DFT results

Task: estimate the PBEsol result for Fe2Mn3Ni in C2/m (remark: not the ground state; doubtful).
Answer: volume 10 A^3/atom

Q: What does HSE06 give for Ta2WGe2Si4 in C222 (remark: doubtful: it includes the strain energy of another functional's geometry)?
A: The formation enthalpy is -0.3 eV atom⁻¹.

Task: estimate the PBEsol result for InGaAl2P2Sb2 in Pm.
Answer: Hill-averaged shear modulus GH 32.07 GPa, E_Hill 82.16 GPa, highest Γ-point phonon frequency of the simulation cell 431.4 1/cm, mixing energy relative to GaAlPSb and InAlPSb in the Pmc21 structure 9.481 meV/atom, νH 0.281 and empirical-model Hv 4.843 GPa

Q: What does HISS give for Ti3Cr2 in R-3m?
A: The C44 is 75.17 GPa, the νH is 0.317, the polycrystalline longitudinal elastic wave velocity vl is 6.915 km s⁻¹, the isotropic aggregate VS is 3.583 km s⁻¹ and the Debye characteristic temperature from elastic data is 491.1 K.